Calculated properties

Within r²SCAN, a Zn atom (bonded to 4 O; to 5 O without the defect; 2.12 Å from the defect) at an O vacancy (charge 0; the missing O was bonded to 1 In and 3 Zn; nearest metals Zn at 1.7 Å, Zn at 1.8 Å, Zn at 2.1 Å, In at 2.2 Å and Zn at 2.9 Å) in amorphous oxide of In and Zn in the atomic ratio 1:5 (remark: not checked against measurements; a learned potential made the glass; it may ionize in a larger cell; with the core hole its sign may differ) is found to have a ΔEB(Zn 1s, initial state) with respect to the pristine-film Zn average of 1.00 eV and an initial-state chemical shift of the Zn 1s XPS binding energy from the same atom's defect-free value of 0.41 eV.
A Zn atom (bonded to 3 O; to 5 O without the defect; 1.78 Å from the defect) at an O vacancy (charge 0; the missing O was bonded to 1 Ga and 2 Zn; nearest metals Zn at 1.6 Å, Ga at 1.7 Å, Zn at 1.8 Å, Zn at 2.7 Å and Zn at 3.3 Å) in non-crystalline InGaZnO4 was studied in r²SCAN (remark: not checked against measurements; a learned potential made the glass; with the core hole its sign may differ), where its ΔEB(Zn 1s, initial state) with respect to the pristine-film Zn average equals 0.78 eV and its initial-state chemical shift of the Zn 1s XPS binding energy from the same atom's defect-free value equals 0.91 eV.
A Zn atom (bonded to 3 O; to 4 O without the defect; 1.77 Å from the defect) at an O vacancy (charge 0; the missing O was bonded to 2 In, 1 Ga and 1 Zn; nearest metals Zn at 1.8 Å, In at 1.8 Å, Ga at 2.3 Å, In at 2.6 Å and Zn at 3.3 Å) in amorphous indium gallium zinc oxide with an atomic ratio of In:Ga:Zn = 1:3:6 was studied in r²SCAN (remark: not checked against measurements; a learned potential made the glass; it may ionize in a larger cell; with the core hole its sign may differ), where its ΔEB(Zn 1s, initial state) with respect to the pristine-film Zn average equals 0.40 eV and its initial-state chemical shift of the Zn 1s XPS binding energy from the same atom's defect-free value equals 0.70 eV.
Within r²SCAN, a Zn atom (bonded to 4 O and 1 H; to 4 O without the defect; 1.88 Å from the defect) at interstitial H (charge -1; as H on metal; nearest metals Zn at 1.7 Å, Zn at 1.9 Å, Zn at 2.3 Å, Zn at 2.8 Å and Zn at 3.0 Å) in amorphous Ga-Zn oxide (Ga:Zn = 1:1) (remark: not checked against measurements; a learned potential made the glass; usually not the lowest form at this charge; includes a lasting rearrangement of the glass; without the cell's charged background, about 0.2 eV higher per unit of positive charge; with the core hole its sign may differ) is found to have a ΔEB(Zn 1s, initial state) with respect to the pristine-film Zn average of 0.24 eV and an initial-state chemical shift of the Zn 1s XPS binding energy from the same atom's defect-free value of -0.07 eV.
A Zn atom (bonded to 4 O; 3.44 Å from the defect) at interstitial H (charge -1; as H on metal; nearest metals Zn at 1.7 Å, In at 2.0 Å, In at 2.8 Å, In at 3.0 Å and Zn at 3.1 Å) in amorphous indium gallium zinc oxide with an atomic ratio of In:Ga:Zn = 5:1:6 was studied in r²SCAN (remark: not checked against measurements; a learned potential made the glass; usually not the lowest form at this charge; without the cell's charged background, about 0.2 eV higher per unit of positive charge; with the core hole its sign may differ), where its ΔEB(Zn 1s, initial state) with respect to the pristine-film Zn average equals -0.59 eV and its initial-state chemical shift of the Zn 1s XPS binding energy from the same atom's defect-free value equals 0.08 eV.
Within r²SCAN, a Zn atom (bonded to 4 O; 3.24 Å from the defect) at interstitial H (charge -1; as H on metal; nearest metals Ga at 1.6 Å, Zn at 2.1 Å, In at 3.1 Å, Zn at 3.2 Å and In at 3.3 Å) in amorphous In-Ga-Zn oxide (In:Ga:Zn = 3:1:2) (remark: not checked against measurements; a learned potential made the glass; usually not the lowest form at this charge; includes a lasting rearrangement of the glass; without the cell's charged background, about 0.2 eV higher per unit of positive charge; with the core hole its sign may differ) is found to have a ΔEB(Zn 1s, initial state) with respect to the pristine-film Zn average of -0.31 eV and an initial-state chemical shift of the Zn 1s XPS binding energy from the same atom's defect-free value of -0.23 eV.
A Zn atom (bonded to 4 O; 3.50 Å from the defect) at an O vacancy (charge 0; the missing O was bonded to 1 In, 1 Ga and 1 Zn; nearest metals Ga at 1.4 Å, Zn at 1.5 Å, In at 2.8 Å, Ga at 3.3 Å and Zn at 3.5 Å) in amorphous indium gallium zinc oxide with an atomic ratio of In:Ga:Zn = 1:1:4 was studied in r²SCAN (remark: not checked against measurements; a learned potential made the glass; with the core hole its sign may differ), where its ΔEB(Zn 1s, initial state) with respect to the pristine-film Zn average equals 0.26 eV and its initial-state chemical shift of the Zn 1s XPS binding energy from the same atom's defect-free value equals -0.02 eV.
Within r²SCAN, a Zn atom (with a share of the trapped electrons; neighbours O at 1.93, 2.00 and 2.08 Å; nearest metal In at 2.52 Å; 1.8 Å from the defect) at an O vacancy holding one H (charge -1; as H on metal; the missing O was bonded to 1 In, 1 Ga and 1 Zn; nearest metals Zn at 1.8 Å, In at 1.8 Å, In at 2.8 Å, In at 2.9 Å and Ga at 3.1 Å) in amorphous In-Ga-Zn oxide (In:Ga:Zn = 4:2:3) (remark: not checked against measurements; a learned potential made the glass; metals trap two of the electrons, and in HSE06 such forms are almost never as stable as charge +1; without the cell's charged background, about 0.2 eV higher per unit of positive charge; with the core hole its sign may differ) is found to have a ΔEB(Zn 1s, initial state) with respect to the pristine-film Zn average of 0.27 eV and an initial-state chemical shift of the Zn 1s XPS binding energy from the same atom's defect-free value of 0.44 eV.
Within r²SCAN, a Zn atom (neighbours O at 1.92, 1.93 and 2.04 Å; H at 1.70 Å; nearest metal Zn at 2.94 Å; 1.7 Å from the defect) at an O vacancy holding two H (charge 0; as two H on metals; the missing O was bonded to 2 In and 2 Zn; nearest metals Zn at 2.1 Å, Zn at 2.2 Å, In at 2.2 Å, In at 2.5 Å and Zn at 3.5 Å) in amorphous indium gallium zinc oxide with an atomic ratio of In:Ga:Zn = 1:1:2 (remark: not checked against measurements; a learned potential made the glass; with the core hole its sign may differ) is found to have a ΔEB(Zn 1s, initial state) with respect to the pristine-film Zn average of 0.22 eV and an initial-state chemical shift of the Zn 1s XPS binding energy from the same atom's defect-free value of 0.21 eV.
Within r²SCAN, a Zn atom (bonded to 5 O; 2.47 Å from the defect) at interstitial H (charge -1; as a hydroxyl; nearest metals Zn at 2.5 Å, Ga at 2.5 Å, In at 2.7 Å, In at 2.8 Å and Ga at 3.0 Å) in amorphous In-Ga-Zn oxide (In:Ga:Zn = 3:2:1) (remark: not checked against measurements; a learned potential made the glass; metals trap two of the electrons, and in HSE06 such forms are almost never as stable as charge +1; without the cell's charged background, about 0.2 eV higher per unit of positive charge; with the core hole its sign may differ) is found to have a ΔEB(Zn 1s, initial state) with respect to the pristine-film Zn average of -0.59 eV and an initial-state chemical shift of the Zn 1s XPS binding energy from the same atom's defect-free value of -0.51 eV.